Calculated properties

According to DFT (r2SCAN), the Ta–N complex (TaZr–NO) in m-zirconia (ground-state structure at each charge state q) (remark: the pair may not be bound; the supercell may bias an open shell's anisotropy; not checked against measurements) has a biaxial strain coefficient of the formation energy ((001) plane, tensile strain positive) in charge state +3, Fermi energy at the valence-band maximum of 69 meV/% and a strain sensitivity of the charged-state formation energy at the VBM, q = +3, uniaxial tensile stress along [100], signed per unit tensile strain of 52 meV/%.

According to rev-vdW-DF2, CH₃OH(ads) → CH₂OH(ads) + H(ads) on clean Si-terminated ZrSi₂(021), axes c < a < b has a transition-state C–H bond length for the bond being broken of 1.65 angstrom, a rigid-slab imaginary frequency at the first-order saddle point, given as a positive number of 906 1/cm, a transition-state net Bader charge of the adsorbate of -0.74 e and a ZPE correction to the forward barrier of -0.19 eV.

According to rev-vdW-DF2, the band of the antisymmetric Hf-O stretch of O bonded to C and two Hf (mixed with the symmetric Hf-O stretch of OH bonded to two Hf; one mode per cell) at the reacting site after the step O-H* + Hf(OMe)4 → O-Hf(OMe)3* + MeOH on hydroxylated monoclinic HfO2(-111), with 2.3 terminal OH and 2.3 bridging OH per nm² (1.3 nm² cell) (remark: such values missed their lab check in r2SCAN+rVV10; the product may have lower forms; less sure, as it couples to atoms that were held) has a band position (harmonic approximation) of 467 1/cm.

At the transition-state theory on r2SCAN+rVV10 with PBEsol's prefactor level, a lone Ni adatom at a square-microfaceted A step on Pd(111) (remark: this method missed its lab check on barriers; the slab's magnetism may be an artefact; the prefactor is assumed, and may be tenfold off) shows a per-path rate constant for interlayer exchange down the step at 25 °C of 2e+07 s⁻¹, a per-path rate constant for interlayer exchange down the step at 100 °C of 2.2e+08 s⁻¹, a per-path rate constant for interlayer exchange down the step at 250 °C of 3.3e+09 s⁻¹ and a per-path rate constant for interlayer exchange down the step at 400 °C of 1.5e+10 s⁻¹.

At the PBEsol ΔSCF on HSE06 geometries level, an O atom (bonded to 2 Si at 1.63 Å with an angle of 128°; 1.5 Å from the defect's centre; 1.8 Å into the amorphous SiO2 from the interface) at a regular Si-Si bond with added 2 F (charge 0; 1.1 Å into the amorphous SiO2 from the interface) in a stack of SiO2 on Si(001) (remark: atoms' shifts narrowly missed their lab check; one small model of the interface; atoms move off their sites) shows an EB(O 1s, with defect) − EB(O 1s, same atom without defect) of 0.16 eV, an initial-state part of the defect-induced O 1s BE shift (same atom, with vs. without the defect) of -0.15 eV and a final-state contribution to the O 1s core-level shift relative to the same atom without the defect of 0.31 eV.

According to hybrid DFT (HSE06), the Si–Hf complex (SiAl–HfAl) in 2H-aluminum nitride (charge -1, spin 1/2, about Cs symmetry, nucleus: N with 1 Si at 1.85 Å, 3 Al at 1.86 to 1.93 Å and 1 Hf at 2.93 Å, 2.93 Å from the atom with the most spin) has an isotropic hyperfine parameter A_iso of ¹⁴N of 2.90 MHz, a ¹⁴N anisotropic hyperfine constant b (A∥ = a + 2b) of 1.33 MHz, a ¹⁴N nuclear quadrupole coupling constant of 0.74 MHz, an EFG asymmetry (Vxx − Vyy)/Vzz of 0.11, a ∫(ρ↑ − ρ↓) dV over the atom's Voronoi cell of 0.042 electrons and a s-projected spin magnetization within the atom's PAW sphere of 0.001 electrons.

At the DD-r2SCAN level, Zr on Al's site in alpha-Al2O3 (R-3c) (net spin 1 μB at charge 0 and 2 μB at charge -1) (remark: such values missed their lab check) shows an energy released on relaxing charge state 0 from the equilibrium geometry of charge state -1 to its own of 1.19 eV, a Huang-Rhys parameter for charge state 0, from the relaxed geometry of charge state -1 of 15, a ħΩ (charge 0, 0/-1 configuration coordinate) of 67 meV, an energy released on relaxing charge state -1 from the equilibrium geometry of charge state 0 to its own of 1.20 eV, a Huang-Rhys parameter for charge state -1, from the relaxed geometry of charge state 0 of 16 and a ħΩ (charge -1, 0/-1 configuration coordinate) of 65 meV.

At the HSE06 on r2SCAN+rVV10 geometries level, rock salt AlN with Si on 4.17% of the cation sites and C on 4.17% of the anion sites (stress-free, one quasi-random Al46Si2C2N46 cell) (remark: not checked against measurements) shows a ΔEv relative to wurtzite (anion alignment) of 0.54 eV and a conduction band minimum relative to that of the wurtzite phase, anion-aligned of 0.51 eV.